Simulation summary

zirconium disulfide (R-3m, #166) was studied in rVV10, where its lowest zone-center optical phonon frequency (negative if imaginary) equals 19.93 cm^-1.
Within DFT-PBEsol, PtPdIn (C2/m) is found to have a lowest zone-center optical phonon frequency (negative if imaginary) of 74.05 cm^-1.